Relaxed structures from a DFT study of interstitial O at the threading screw (c-type) dislocation in AlN (P63mc)

They can include metastable forms and reference structures, such as a clean host or a free molecule. Learned potentials proposed many of the starting structures, and made any amorphous part.

The defect in the dipole's cell (Al336N336O, charge -1, net moment 1 μB), relaxed in r2SCAN:
673
Lattice="17.0646 -18.8737 2.4891 20.2065 18.8737 -2.4891 0 0 9.9566" pbc="T T T"
N 17.373 11.685 -1.35
N 26.639 11.67 -1.423
N 15.83 14.356 -1.378
N 20.455 11.699 -1.22
N 23.549 11.696 -1.245
N 18.904 14.415 -1.145
N 22.004 14.409 -1.081
Al 14.227 9.898 -1.024
Al 26.67 9.874 -0.865
Al 15.791 12.563 -0.86
N 20.443 17.117 -0.852
Al 15.795 7.231 -0.808
Al 17.347 9.894 -0.77
Al 25.107 7.192 -0.714
Al 20.448 9.896 -0.653
Al 23.557 9.894 -0.685
Al 18.895 12.596 -0.651
Al 25.12 12.582 -0.69
Al 18.892 7.197 -0.628
Al 21.999 7.197 -0.595
Al 22.006 12.592 -0.593
Al 17.331 15.292 -0.584
Al 17.336 4.508 -0.523
Al 23.555 4.5 -0.461
Al 20.441 4.502 -0.425
Al 20.451 15.287 -0.435
Al 18.893 1.813 -0.184
Al 22.001 1.808 -0.164
Al 25.131 1.803 -0.235
N 31.159 1.725 -0.147
N 4.913 4.52 -0.135
Al 1.802 0.889 0.043
Al 4.898 0.89 0.046
Al 17.315 -0.878 0.136
Al 20.433 -0.88 0.131
Al 32.817 0.856 0.132
Al 35.959 0.879 0.069
N 9.315 2.103 0.089
N 7.975 4.634 0.071
Al 23.546 -0.874 0.186
Al 7.937 0.94 0.182
N 32.805 4.47 0.179
Al 14.144 -0.913 0.253
Al 26.631 -0.875 0.377
N 29.945 0.894 0.383
Al 6.457 3.601 0.447
N 9.596 7.226 0.401
Al 15.767 -3.58 0.524
Al 25.089 -3.566 0.59
Al 11.023 1.463 0.59
N 11.146 4.526 0.588
N 11.153 9.91 0.551
N 29.778 -4.494 0.661
N 29.666 4.435 0.713
Al 12.678 -3.563 0.848
Al 29.806 -1.082 0.843
Al 9.444 3.771 0.848
Al 7.981 6.357 0.797
N 12.703 7.214 0.77
Al 26.628 -6.282 0.916
Al 31.301 3.515 0.888
N 28.183 7.173 0.91
N 14.255 9.906 0.877
N 7.966 -4.506 1.024
Al 28.159 -3.607 0.986
N 31.435 -1.902 0.952
N 12.833 1.954 1.021
N 26.631 9.869 1.035
N 15.808 12.605 1.034
N 9.539 -1.775 1.115
N 14.264 4.553 1.135
N 15.807 7.213 1.093
N 17.357 9.903 1.129
Al 11.128 -6.298 1.181
N 26.561 4.522 1.19
Al 11.112 6.306 1.173
N 25.061 7.202 1.181
N 20.444 9.901 1.247
N 23.533 9.903 1.215
N 18.903 12.614 1.249
N 25.09 12.595 1.213
Al 9.57 -9.004 1.325
Al 29.737 -6.284 1.264
N 4.898 -4.476 1.319
Al 29.77 6.246 1.3
N 18.892 7.187 1.272
N 21.982 7.191 1.307
Al 12.669 9.004 1.322
N 21.995 12.608 1.307
N 17.358 15.33 1.309
N 17.332 4.476 1.377
N 23.515 4.484 1.441
Al 8.014 -6.306 1.541
Al 9.557 -3.624 1.461
Al 31.302 -3.632 1.532
N 6.434 -1.773 1.486
N 34.383 -1.726 1.53
N 20.426 4.478 1.476
Al 28.221 8.972 1.481
Al 14.225 11.696 1.456
N 20.453 15.311 1.463
N 3.349 -1.764 1.627
N 15.741 1.752 1.629
N 27.855 1.83 1.629
Al 12.681 3.654 1.571
Al 14.224 6.343 1.596
Al 15.782 9.009 1.624
N 18.861 1.771 1.716
N 21.95 1.773 1.738
N 24.974 1.772 1.665
Al 28.102 3.676 1.734
Al 26.632 6.322 1.684
Al 25.095 8.995 1.735
Al 17.339 11.693 1.726
Al 26.652 11.651 1.66
Al 15.781 14.392 1.674
Al 17.324 6.299 1.835
Al 18.888 8.994 1.805
Al 21.993 8.997 1.845
Al 23.552 11.693 1.833
Al 6.474 -3.604 1.88
N 1.794 0.932 1.943
Al 20.432 6.298 1.941
Al 23.537 6.303 1.901
Al 20.444 11.695 1.856
Al 18.886 14.394 1.93
Al 3.361 -3.594 2.041
N 17.304 -0.929 2.032
N 20.428 -0.922 2.033
N 4.891 0.938 1.95
N 35.943 0.942 1.963
N 7.919 0.951 2.044
Al 15.754 3.608 1.954
Al 25.069 3.609 2.038
Al 22.003 14.387 1.995
Al 7.922 -0.881 2.15
N 23.543 -0.927 2.093
Al 10.742 -0.831 2.057
N 32.734 1.025 2.054
Al 18.866 3.603 2.116
Al 21.972 3.604 2.141
N 14.111 -0.958 2.172
Al 32.8 -0.886 2.154
Al 29.289 0.844 2.234
Al 14.075 0.963 2.24
Al 20.446 17.077 2.224
N 18.867 -14.37 2.302
N 18.874 -3.607 2.297
N 21.991 -3.606 2.324
Al 1.8 -0.903 2.328
Al 4.906 -0.904 2.289
N 26.629 -0.945 2.256
Al 35.95 -0.899 2.307
N 10.877 0.892 2.285
N 15.738 -14.378 2.389
N 15.754 -3.616 2.421
Al 17.291 0.912 2.376
Al 20.404 0.912 2.421
Al 23.477 0.916 2.44
Al 26.424 0.893 2.411
N 6.471 3.633 2.353
N 17.313 -11.688 2.502
N 20.427 -11.669 2.475
N 18.874 -8.984 2.526
N 17.319 -6.299 2.512
N 20.432 -6.287 2.465
N 25.102 -3.604 2.491
N 23.525 -11.627 2.598
N 15.764 -9.01 2.637
N 21.983 -8.964 2.563
N 23.549 -6.284 2.568
Al 3.354 1.787 2.634
N 14.191 -11.694 2.682
N 25.105 -8.968 2.747
N 14.211 -6.353 2.707
N 12.654 -3.711 2.745
Al 18.864 -1.777 2.708
Al 21.981 -1.778 2.738
N 29.707 -0.921 2.702
Al 6.435 1.79 2.726
Al 34.394 1.784 2.714
N 9.556 3.69 2.7
N 8.026 6.334 2.697
Al 17.319 -15.293 2.836
Al 20.425 -15.289 2.822
N 26.661 -6.282 2.816
Al 15.734 -1.761 2.772
N 31.3 3.707 2.766
N 12.636 -9.01 2.89
Al 20.428 -4.471 2.949
N 28.205 -3.598 2.881
Al 25.09 -1.776 2.882
Al 4.913 4.493 2.94
Al 14.21 -15.303 3
Al 18.879 -12.594 3.016
N 11.062 -11.708 3.001
Al 17.324 -4.476 2.996
Al 23.534 -4.471 3.049
Al 9.505 1.822 2.969
Al 15.774 -12.6 3.117
Al 21.975 -12.578 3.065
Al 17.335 -9.9 3.144
Al 20.43 -9.88 3.11
Al 18.881 -7.18 3.088
Al 21.979 -7.166 3.121
N 11.082 -6.316 3.08
N 11.159 6.271 3.075
Al 23.52 -9.855 3.227
N 9.531 -9.005 3.223
Al 15.791 -7.212 3.208
N 29.777 -6.265 3.166
Al 14.245 -4.55 3.205
Al 7.989 4.518 3.197
Al 32.902 4.541 3.233
N 29.737 6.295 3.2
N 12.705 8.978 3.223
Al 14.226 -9.902 3.324
Al 25.082 -7.172 3.298
Al 26.624 -4.477 3.317
N 9.415 -3.742 3.341
Al 12.724 -1.981 3.338
Al 28.221 -1.769 3.259
Al 31.382 1.988 3.337
Al 12.664 -12.605 3.368
N 7.954 -6.34 3.442
N 31.323 -3.526 3.43
N 28.188 8.982 3.381
N 14.266 11.673 3.355
Al 26.633 -9.865 3.481
Al 12.674 -7.211 3.483
N 12.673 3.473 3.487
N 14.244 6.272 3.49
Al 9.568 7.192 3.472
N 15.807 8.978 3.522
Al 11.117 -9.914 3.627
Al 28.188 -7.171 3.595
N 28.053 3.82 3.575
N 26.586 6.356 3.584
N 25.071 9.006 3.635
Al 11.121 9.892 3.63
N 17.374 11.673 3.622
N 26.633 11.67 3.56
N 15.858 14.35 3.56
Al 11.096 -4.51 3.659
Al 29.732 -4.478 3.746
N 10.977 -1.442 3.698
Al 11.079 4.468 3.683
N 17.344 6.272 3.734
N 18.905 8.977 3.704
N 21.992 8.989 3.747
N 23.545 11.705 3.734
Al 9.565 -7.215 3.834
N 6.426 -3.576 3.79
N 29.617 1.518 3.821
N 15.784 3.564 3.845
Al 29.757 4.514 3.797
N 20.439 6.276 3.841
N 23.525 6.285 3.804
N 20.456 11.695 3.757
N 18.915 14.4 3.832
N 3.34 -3.568 3.941
N 25.066 3.584 3.949
Al 12.657 7.189 3.86
N 22.009 14.41 3.897
N 7.922 -0.864 4.004
N 32.832 -0.812 4.045
N 18.88 3.575 4.014
N 21.974 3.575 4.041
Al 28.214 7.198 3.976
Al 14.224 9.883 3.956
Al 7.967 -4.592 4.145
Al 31.188 -1.753 4.145
Al 26.661 9.88 4.116
Al 15.799 12.56 4.105
N 20.463 17.112 4.126
Al 9.316 -2.054 4.151
N 1.797 -0.873 4.228
N 4.886 -0.87 4.189
N 35.962 -0.865 4.201
N 14.124 0.861 4.168
Al 14.183 4.476 4.178
Al 15.769 7.19 4.169
Al 17.339 9.881 4.205
N 17.307 0.875 4.268
N 20.42 0.882 4.32
N 23.509 0.884 4.342
N 26.524 0.861 4.252
Al 27.915 2.087 4.282
Al 26.582 4.629 4.325
Al 18.879 7.19 4.348
Al 25.076 7.236 4.27
Al 20.442 9.893 4.325
Al 23.545 9.908 4.295
Al 18.897 12.585 4.326
Al 25.119 12.589 4.289
Al 4.904 -4.496 4.397
Al 21.985 7.201 4.385
Al 22.004 12.595 4.386
Al 17.347 15.267 4.394
Al 12.481 1.73 4.474
N 3.387 1.818 4.534
Al 17.305 4.496 4.454
Al 23.527 4.509 4.515
Al 20.457 15.283 4.542
Al 6.452 -1.797 4.609
N 18.893 -1.806 4.609
N 22.017 -1.803 4.639
Al 34.367 -1.787 4.589
N 6.52 1.82 4.63
Al 15.705 1.801 4.645
N 34.488 1.845 4.6
Al 20.423 4.501 4.553
N 17.315 -15.253 4.735
N 20.427 -15.253 4.723
Al 3.355 -1.8 4.709
N 15.794 -1.821 4.672
N 25.179 -1.796 4.787
Al 18.852 1.808 4.786
Al 21.963 1.814 4.826
Al 25.053 1.82 4.808
N 9.698 1.904 4.826
N 4.943 4.511 4.843
N 14.199 -15.239 4.89
N 18.881 -12.57 4.916
N 17.33 -4.502 4.896
N 20.447 -4.488 4.851
N 15.766 -12.569 5.016
N 21.989 -12.558 4.966
N 17.333 -9.891 5.044
N 20.44 -9.872 5.011
N 18.888 -7.187 4.989
N 22.001 -7.173 5.022
N 23.574 -4.483 4.952
Al 1.834 0.89 5.021
Al 4.947 0.887 5.034
Al 36.018 0.892 5.038
Al 17.313 -17.085 5.129
N 23.548 -9.86 5.127
N 15.79 -7.226 5.106
N 14.255 -4.609 5.103
Al 17.337 -0.88 5.108
Al 20.443 -0.88 5.109
Al 8.151 0.942 5.118
N 31.637 2.129 5.139
N 8.063 4.533 5.09
N 32.926 4.635 5.128
N 14.214 -9.88 5.222
N 25.118 -7.18 5.198
N 26.696 -4.487 5.213
N 12.88 -2.065 5.178
N 28.438 -1.756 5.222
Al 23.567 -0.875 5.167
Al 32.998 0.952 5.204
N 12.656 -12.536 5.256
Al 14.274 -0.924 5.266
Al 26.734 -0.85 5.344
Al 18.879 -14.39 5.38
N 26.668 -9.881 5.38
N 12.649 -7.216 5.384
Al 18.885 -3.573 5.375
Al 21.995 -3.57 5.403
Al 6.488 3.587 5.439
N 9.613 7.207 5.369
Al 15.779 -14.39 5.47
N 11.09 -9.896 5.527
N 28.228 -7.193 5.495
Al 20.436 -6.269 5.543
Al 15.78 -3.591 5.488
N 11.154 9.892 5.529
Al 17.337 -11.693 5.58
Al 20.431 -11.681 5.552
Al 18.886 -8.98 5.603
Al 21.981 -8.966 5.643
Al 17.338 -6.281 5.586
Al 23.541 -6.266 5.647
N 11.079 -4.521 5.56
N 29.807 -4.515 5.642
Al 25.108 -3.563 5.576
Al 11.167 -1.324 5.632
Al 29.895 1.527 5.621
N 11.198 4.508 5.58
Al 23.52 -11.663 5.684
Al 15.796 -9.001 5.716
N 9.533 -7.212 5.735
N 29.765 4.5 5.693
Al 14.239 -11.675 5.756
Al 25.086 -8.974 5.824
Al 14.26 -6.346 5.797
Al 9.585 3.54 5.775
Al 8.021 6.301 5.767
N 12.706 7.201 5.756
Al 26.643 -6.275 5.891
Al 12.764 -3.75 5.881
Al 28.215 -3.568 5.93
Al 31.478 3.771 5.929
N 28.19 7.194 5.88
N 14.259 9.886 5.855
Al 12.678 -9 5.966
N 7.968 -4.544 6.048
N 9.376 -1.93 5.969
N 26.643 9.892 6.017
N 15.841 12.543 6.006
Al 11.126 -11.685 6.085
Al 11.124 -6.307 6.143
N 31.403 -1.857 6.055
N 28.079 1.949 6.115
N 14.282 4.508 6.061
N 15.813 7.198 6.064
N 17.368 9.88 6.104
N 26.61 4.55 6.225
Al 11.115 6.286 6.158
N 18.901 7.181 6.249
N 25.076 7.21 6.171
N 20.451 9.896 6.226
N 23.54 9.907 6.196
N 18.915 12.601 6.229
N 25.102 12.608 6.189
Al 9.572 -8.997 6.301
Al 29.74 -6.296 6.252
N 4.9 -4.467 6.297
Al 29.782 6.288 6.274
N 21.991 7.188 6.286
Al 12.671 8.992 6.302
N 22.004 12.609 6.286
N 17.374 15.295 6.302
N 12.804 1.795 6.363
N 17.347 4.482 6.356
N 23.539 4.476 6.416
Al 14.235 11.673 6.429
N 20.464 15.309 6.441
Al 8.012 -6.331 6.54
Al 9.557 -3.653 6.502
Al 31.336 -3.664 6.481
N 34.438 -1.775 6.486
N 6.473 -1.739 6.508
N 15.845 1.781 6.546
N 20.444 4.475 6.454
Al 14.233 6.312 6.548
Al 28.227 8.987 6.458
N 3.365 -1.76 6.612
Al 29.881 -1.019 6.579
Al 12.706 3.652 6.552
Al 15.786 8.995 6.598
Al 26.675 11.684 6.637
N 18.901 1.773 6.688
N 22.005 1.773 6.725
N 25.136 1.76 6.7
Al 28.191 3.651 6.665
Al 26.656 6.343 6.689
Al 25.105 9.007 6.717
Al 17.36 11.662 6.706
Al 15.836 14.295 6.679
Al 17.332 6.3 6.814
Al 18.897 8.985 6.784
Al 22.002 8.996 6.825
Al 20.456 11.69 6.835
Al 23.564 11.699 6.812
Al 6.481 -3.592 6.858
N 1.833 0.932 6.921
N 4.948 0.94 6.93
N 36.018 0.936 6.94
Al 15.778 3.614 6.929
Al 20.442 6.295 6.92
Al 23.55 6.3 6.879
Al 18.907 14.381 6.91
N 17.348 -17.051 7.025
Al 3.366 -3.59 7.023
N 17.34 -0.926 7.015
N 20.454 -0.92 7.011
N 33.022 0.918 7.05
N 8.153 1.004 7.035
Al 25.108 3.615 7.024
Al 22.016 14.389 6.974
Al 8.102 -0.918 7.109
N 14.262 -0.935 7.138
N 23.581 -0.923 7.062
Al 32.895 -0.913 7.1
Al 11.607 0.603 7.131
N 30.142 0.639 7.12
Al 18.884 3.605 7.09
Al 21.995 3.605 7.125
N 26.772 -0.931 7.247
Al 14.378 0.902 7.243
Al 20.457 17.076 7.201
N 18.89 -14.367 7.28
N 18.887 -3.606 7.275
N 22.002 -3.601 7.302
Al 1.816 -0.903 7.307
Al 4.936 -0.901 7.275
Al 35.972 -0.905 7.277
Al 26.811 1.004 7.339
N 6.496 3.635 7.335
N 15.78 -14.357 7.368
N 20.44 -6.288 7.443
N 15.772 -3.619 7.393
Al 17.354 0.916 7.359
Al 20.447 0.914 7.399
Al 23.57 0.919 7.412
N 17.331 -11.679 7.48
N 20.442 -11.672 7.454
N 18.884 -8.983 7.504
N 21.994 -8.972 7.543
N 17.329 -6.298 7.488
N 23.555 -6.283 7.547
N 25.12 -3.594 7.472
N 23.55 -11.661 7.581
N 15.778 -8.993 7.616
N 11.162 -1.111 7.608
Al 3.388 1.788 7.608
N 14.228 -11.641 7.657
N 25.107 -8.983 7.723
N 14.225 -6.339 7.697
N 12.691 -3.722 7.749
Al 18.89 -1.777 7.689
Al 22.007 -1.771 7.714
Al 6.513 1.78 7.663
Al 34.487 1.778 7.718
N 9.613 3.703 7.676
N 8.037 6.352 7.658
Al 17.343 -15.288 7.816
Al 20.446 -15.29 7.8
N 26.655 -6.315 7.788
N 28.199 -3.688 7.821
Al 15.789 -1.779 7.786
Al 25.137 -1.744 7.827
N 31.339 3.573 7.79
N 12.646 -8.993 7.868
Al 20.438 -4.471 7.928
Al 31.386 1.664 7.875
Al 4.926 4.488 7.922
Al 14.247 -15.271 7.96
Al 18.891 -12.592 7.994
Al 21.988 -12.588 8.047
N 11.089 -11.67 7.991
N 11.087 -6.301 8.045
Al 17.337 -4.479 7.971
Al 23.543 -4.464 8.025
Al 15.79 -12.584 8.092
Al 17.343 -9.893 8.124
Al 20.436 -9.882 8.089
Al 18.888 -7.179 8.066
Al 21.985 -7.17 8.098
Al 12.715 -1.887 8.11
Al 8.01 4.543 8.133
N 11.158 6.32 8.058
Al 23.529 -9.877 8.205
N 9.536 -8.983 8.203
Al 15.802 -7.202 8.193
N 29.776 -6.307 8.151
Al 14.269 -4.535 8.222
Al 9.55 1.96 8.223
Al 32.902 4.466 8.244
N 29.732 6.223 8.179
N 12.708 8.999 8.201
Al 14.243 -9.873 8.306
Al 25.077 -7.189 8.275
Al 26.613 -4.521 8.283
Al 28.125 -1.935 8.349
O 29.862 -1.585 8.297
N 14.263 11.686 8.33
Al 12.716 -12.524 8.36
N 7.992 -6.284 8.434
N 31.423 -3.748 8.369
N 9.562 -3.557 8.398
N 12.816 3.769 8.408
N 14.29 6.344 8.45
N 28.193 8.957 8.36
Al 26.634 -9.883 8.456
Al 12.68 -7.199 8.457
Al 9.564 7.211 8.454
N 15.818 9.005 8.499
Al 11.123 -9.888 8.61
Al 28.183 -7.192 8.577
N 28.183 3.44 8.588
N 26.639 6.266 8.581
N 25.089 8.979 8.614
Al 11.119 9.901 8.608
Al 11.155 -4.513 8.657
Al 29.75 -4.521 8.713
N 6.454 -3.557 8.75
N 11.286 1.359 8.709
Al 11.135 4.531 8.653
N 17.358 6.286 8.717
N 18.91 8.983 8.685
N 21.998 8.986 8.725
Al 9.579 -7.196 8.824
N 15.812 3.587 8.839
Al 29.791 4.417 8.763
N 20.45 6.277 8.82
N 23.539 6.273 8.777
Al 12.674 7.215 8.825
N 3.356 -3.566 8.922
N 25.083 3.563 8.915
N 32.892 -0.897 8.972
N 8.099 -0.846 9.015
N 18.901 3.578 8.989
N 21.994 3.575 9.023
Al 28.231 7.168 8.97
Al 8.043 -4.489 9.097
Al 31.453 -2.039 9.068
Al 9.81 -1.744 9.096
N 14.353 0.872 9.087
N 1.809 -0.874 9.207
N 4.929 -0.869 9.169
N 35.969 -0.874 9.179
Al 12.943 2.055 9.158
Al 14.273 4.607 9.189
N 17.364 0.884 9.259
N 20.449 0.882 9.296
N 23.556 0.874 9.3
N 26.721 0.865 9.266
Al 26.677 4.477 9.263
Al 4.933 -4.483 9.372
Al 6.545 -1.79 9.537
N 3.347 1.82 9.507
N 18.878 -1.805 9.59
N 22.003 -1.801 9.615
Al 34.399 -1.808 9.577
N 6.426 1.84 9.555
N 34.366 1.805 9.623
N 17.332 -15.254 9.717
N 20.444 -15.252 9.7
Al 3.381 -1.798 9.682
N 15.744 -1.811 9.686
N 25.127 -1.8 9.73
Al 15.802 1.814 9.689
Al 28.291 1.754 9.713
N 20.438 -4.488 9.829
N 14.223 -15.256 9.864
N 18.883 -12.568 9.895
N 21.994 -12.561 9.947
N 17.315 -4.498 9.875
N 23.561 -4.486 9.926
N 15.767 -12.57 9.993
N 17.327 -9.886 10.024
N 20.438 -9.872 9.99
N 18.88 -7.185 9.968
N 21.995 -7.173 9.999
N 12.603 -1.882 9.973
Al 17.351 -17.087 10.11
N 23.545 -9.858 10.103
N 15.77 -7.209 10.091
N 14.206 -4.539 10.113
N 14.206 -9.89 10.207
N 25.107 -7.185 10.176
N 26.665 -4.512 10.188
N 28.183 -1.862 10.191
N 12.654 -12.587 10.261
Al 15.785 -14.39 10.442
Al 18.89 -14.389 10.358
N 26.664 -9.869 10.358
N 12.638 -7.216 10.357
Al 18.876 -3.573 10.353
Al 21.985 -3.57 10.38
Al 20.433 -11.681 10.531
N 11.085 -9.916 10.51
N 28.219 -7.187 10.477
Al 20.43 -6.268 10.521
Al 17.335 -11.691 10.558
Al 18.882 -8.979 10.582
Al 21.978 -8.965 10.619
Al 17.329 -6.278 10.568
Al 23.534 -6.266 10.624
N 11.072 -4.524 10.55
Al 14.233 -11.692 10.742
Al 23.523 -11.66 10.655
Al 15.785 -8.996 10.696
N 9.537 -7.212 10.722
Al 25.079 -8.972 10.802
Al 14.229 -6.309 10.771
Al 12.671 -9.003 10.947
Al 11.116 -11.716 11.061
N 17.3 -17.06 12.011
